Computed values

At the DFT (PBEsol) level, Fe5Pt2PdNi2 (Pmmm, #47) shows a softest optical mode frequency at q = 0 (negative if unstable) of 45.46 cm-1.
At the hybrid DFT (HSE06) level, a neutral Ir vacancy in La2Ir3Ga (R-3m) (24-atom cell) shows a mean density of states in a window of roughly ±0.4 eV centred on EF of 0.410 states/eV per atom.
At the PBEsol+D3(BJ) level, the (10-10) surface of Cu3Ge (P63/mmc) (13.6 Å film) shows a work function Φ of 4.7 eV. In the lab, Cu3Ge (ε1 (orthorhombic), Pmmn) shows a work function of 4.47 eV (film, epitaxial on c-plane sapphire, twinned, average over surface, KPFM).
At the rev-vdW-DF2 level, a slab model of the (10-10) surface of MgLaPd2Ge2 (thickness t ≈ 8 Å (ordered-cell indices), Ni substitution at the outermost Pd sites) shows a work function Φ of 3.7 eV.
At the optPBE-vdW level, the N(C) defect in Ti3AlC (Cmcm, #63) (1 in every 6 substituted) shows a mean density of states in a window of roughly ±0.4 eV centred on EF of 0.713 states/eV per atom.
According to EV93, Fe2Co3PtNi2 (Cmmm, #65) has a magnetic moment of 1.6 μB per atom.
According to DFT (PBEsol), FeNiPt5 (Imm2, #44) has a mass per unit volume of 18.44 g/cm3, a nearest-neighbor distance averaged over all atoms of 2.658 angstrom, a unit-cell edge length a of 2.706 angstrom, a lattice parameter b of 3.779 angstrom, a c of 19.19 angstrom and an average nearest-neighbor distance around Ni (CN = 12) of 2.690 angstrom.
At the hybrid DFT (HSE06) level, the (100) surface of RuIr2Cu2Al4 (I-4m2) (8.1 Å film) shows a computed band gap of 0.0 eV.
At the DFT (r2SCAN) level, the Mg(Rh) defect in Rh (Fm-3m, #225) (1 in every 27 substituted) shows an energy of substitution of -0.7 eV.
According to hybrid DFT (HSE06), a neutral Sc vacancy (site 1 of 2) in Sc2TaNbO8 (C2) (24-atom cell) has a computed max. energy gap near EF of 2.203 eV, a computed E_LUMO − E_HOMO of 1.454 eV, a total spin moment per cell of 3 μB and a maximum atom-resolved spin moment of 0.717 μB.
According to hybrid DFT (HSE06), the V(Nb)^0 defect (site 1 of 2) in ZrNb3N4 (P-6m2, #187) (32-atom supercell) has a mean density of states in a window of roughly ±0.4 eV centred on EF of 0.224 states/eV per atom.
According to DFT (r2SCAN), the V(As)^0 defect (site 1 of 6) in GaAl2As3 (Pm, #6) (24-atom supercell) has an avg. 1NN radial relaxation around the defect (+ outward, − inward) of -0.134 angstrom and a maximum displacement of a host atom from its unrelaxed position of 0.400 angstrom.
At the r2SCAN+SOC level, the (001) facet of V6W5Mo (Immm, #71) (film thickness 6.4 Å) shows a mean density of states in a window of roughly ±0.2 eV centred on EF of 1.052 states/eV per atom.
At the hybrid DFT (HSE06) level, the Ti(Sc) defect (site 1 of 3) in ScAlN2 (P4mm, #99) (1 in every 12 substituted) shows a computed E_LUMO − E_HOMO of 0.000 eV.
At the DFT (r2SCAN) level, a neutral H vacancy (site 1 of 2) in K4H3Cl (Cmmm) (48-atom cell) shows a computed max. energy gap near EF of 2.278 eV and a computed E_LUMO − E_HOMO of 1.159 eV.
According to hybrid DFT (HSE06), the (101) surface of Co4Cu (I4/m) (8.9 Å film) (remark: doubtful: it includes the strain energy of another functional's geometry) has a surface energy per unit area of 1.8 J/m².